Crystal & Symmetry & Case & Method & Remark & Result \\
\hline
amorphous mixed oxide of indium, gallium and zinc in the atomic proportions 1:2:1 & - & H atom (of a hydroxyl; nearest O at 1.008 and 1.55 Å; its O has Ga at 1.95 Å (which has 3 O), In at 2.14 Å (6 O)) at interstitial H (charge -1; as a hydroxyl; nearest metals Ga at 2.4 Å, In at 2.5 Å, Ga at 2.8 Å, Ga at 2.9 Å and In at 3.0 Å) & DFT (r2SCAN) & such values missed their lab check, which had only other elements; a learned potential made the glass; it may ionize in a larger cell; metals trap two of the electrons, and in HSE06 such forms are almost never as stable as charge +1; includes a lasting rearrangement of the glass & quadrupole coupling C_Q of ²H 0.177 MHz; field-gradient asymmetry η 0.07 \\
a-InGaZnO$_4$ (cooling rate 270 K/ps) & - & In atom (bonded to 5 O; to 6 O without the defect; 2.59 Å from the defect) at an O vacancy holding two H (charge +2; as one H on metal and a hydroxyl; the missing O was bonded to 2 In and 2 Ga; nearest metals Ga at 1.8 Å, In at 2.0 Å, Ga at 2.4 Å, In at 2.6 Å and In at 3.7 Å) & DFT (r2SCAN) & not checked against measurements; a learned potential made the glass; without the cell's charged background, about 0.2 eV higher per unit of positive charge; with the core hole its sign may differ & initial-state In 1s binding-energy shift (relative to its element's mean in the defect-free film) 0.64 eV; initial-state In 1s binding-energy shift (relative to the same atom without the defect) 0.31 eV \\
polar orthorhombic (space group No. 29) ZrO$_2$ co-substituted with Y (12.5% of cation sites) and Ce (6.25% of cation sites) plus compensating O-site vacancies (3.12% of O sites) & - & at zero stress, single quasirandom Zr$_{26}$Y$_4$Ce$_2$O$_{62}$ supercell without domain walls, tensor axes: 1 long axis, 3 along P (P = 0 in fluorite) & hybrid DFT (HSE06) & not checked against measurements; the polar phase is strongly distorted & elastic constant C11 317 GPa; elastic constant C22 390 GPa; elastic constant C33 380 GPa; elastic constant C23 123 GPa; elastic constant C13 90 GPa; elastic constant C12 112 GPa \\
a free-standing (001) film of 12 cation layers cut from polar orthorhombic (Pca21) HfO2 & - & polar axis c, with 1 × (OH⁻ added on the positive face and H⁺ added on the negative face) per 26 Å² cell & PBEsol on r²SCAN+rVV10 geometries & not checked against measurements; rough, as the bare film leaves this phase & energy change from the bare film (per pair of charges put on the faces, taking up H2O, negative if favorable) -1.289 eV \\
beta-Si3N4 & P63/m & Ge on Si's site next to a vacancy of N, on the N site with 3 Si neighbours at a mean 1.74 Å, net spin 1 μB at charge -2 and 0 μB at charge -3, in a metastable form at charge -2 & DD-r²SCAN & it has rearranged away from the named sites; such values missed their lab check & vertical emission energy if radiative (electron capture at charge -2) 1.11 eV; vertical photoionization energy (electron release from charge -3) 3.35 eV; vertical emission energy if radiative (hole capture at charge -3) 3.60 eV; vertical photoionization energy (hole release from charge -2) 5.84 eV \\
Ir on Pt's site beside a vacancy of Se in free-standing monolayer 1T-PtSe2 & - & - & hybrid DFT (HSE06) & depends on the cell's size; a hybrid suits the metal reservoir poorly; not checked against measurements & formation energy when neutral (from fcc Ir, fcc Pt and solid Se) 2.51 eV \\
gas-phase dissociation YCl2(OMe) → YCl(OMe) + Cl & - & - & CCSD(T)//ωB97X-D3(BJ) & not checked against measurements & bond dissociation energy at 0 K 5.29 eV \\
Si(100)-(2×1):H with one H on each dimer atom & - & etch step (*Ge)(*Si)(*SiH)SiH + F2(g) → (*Si)(*SiH)SiHF + *GeF (F2 breaking the Si-Ge back bond; Ge in place of one of the site's Si neighbours), 1.18 nm² surface cell & r²SCAN+rVV10 & not checked against measurements & reaction energy (from the separated reactants to the product) -6.23 eV \\
alpha-quartz SiO2 & P3221 & Ge on Si's site next to N on O's site, charge 0, spin 1/2, about C1 symmetry, nucleus: N with 1 Si at 1.71 Å and 1 Ge at 1.80 Å, part of the defect and with the most spin & DD-PBE0 on HSE06 geometries & - & isotropic ¹⁴N hyperfine coupling a 28.9 MHz; axial ¹⁴N hyperfine coupling b (A∥ = a + 2b) 41.2 MHz; quadrupole coupling eQVzz/h of ¹⁴N 5.27 MHz; net spin on the atom (in its Voronoi cell) 0.921 electrons \\
scandium-doped wurtzite AlN (33.3% of cation sites) & - & (0001) film, -2% biaxial strain, Al$_{32}$Sc$_{16}$N$_{48}$ SQS cell, homogeneous polarization switching via the h-BN-like structure & HSE06 on r²SCAN+rVV10 geometries & - & calculated band gap (at the transition state) 2.5 eV \\
a-In-Zn-O (cation ratio In:Zn = 1:5) & - & O atom (bonded to 1 In and 4 Zn; 3.81 Å from the defect) at an O vacancy holding two H (charge +2; as one H on metal and a hydroxyl; the missing O was bonded to 3 In; nearest metals In at 2.1 Å, In at 2.2 Å, In at 2.9 Å, Zn at 3.5 Å and In at 3.6 Å) & DFT (r2SCAN) & not checked against measurements; a learned potential made the glass; without the cell's charged background, about 0.2 eV higher per unit of positive charge; with the core hole its sign may differ & initial-state O 1s binding-energy shift (relative to its element's mean in the defect-free film) 0.62 eV; initial-state O 1s binding-energy shift (relative to the same atom without the defect) 0.26 eV \\
one S atom filling a single Rh vacancy 4.3 Å beneath the Al/Rh-terminated (110) facet of RhAl & - & - & rev-vdW-DF2 & this method missed its lab check on pure metals & substitution energy (S taken from gaseous H2S minus H2, Rh returned to solid Rh) 3.54 eV \\
gaseous RuO3F2⁺ & - & doublet, rearranged, cation of: difluorotrioxoruthenium & ωB97X-D3(BJ) & - & Hirshfeld charge on the Ru atom 1.08 e; least positive Hirshfeld charge on one O atom -0.02 e; most positive Hirshfeld charge on one O atom 0.11 e; Hirshfeld charge on each F atom -0.14 e; Hirshfeld spin population on the Ru atom -0.10; lowest Hirshfeld spin population on one O atom -0.05 \\
Ta & Im-3m & jump of one solute Pd atom into a neighboring Ta vacancy, 2.86 Å jump with fractional vector 0.5, 0.5, 0.5 & PBEsol + a wind-force scattering model & the same calculation in r2SCAN missed its lab check; its sign is often wrong in transition metals & electron-wind coefficient K, the wind's effective charge times the resistivity (negative if pushed along the electron flow) (current along the jump) 42 μΩ cm \\
third intermediate in the aqueous cleavage of the Si-O bond of SiF3-OSi(NH2)3 (a cluster model of silicon oxynitride) by HF & - & 3 further explicit waters, etchant at 1 mol/L, associative path; at this point: adduct & ωB97M-V/SMD//B3LYP-D4 & - & Si-O Wiberg bond order (bond to the leaving group) 0.49; intrinsic atomic orbital charge on the central Si 1.96 e; intrinsic atomic orbital charge on the leaving O -1.00 e \\
amorphous mixed oxide of indium, gallium and zinc in the atomic proportions 3:1:1 & - & In atom (bonded to 6 O; 3.72 Å from the defect) at an O vacancy (charge 0; the missing O was bonded to 3 In; nearest metals In at 1.7 Å, In at 1.8 Å, In at 2.2 Å, In at 3.2 Å and Ga at 3.6 Å) & DFT (r2SCAN) & such values missed their lab check, which had only other elements; a learned potential made the glass & quadrupole coupling C_Q of ¹¹⁵In -276 MHz; field-gradient asymmetry η 0.29 \\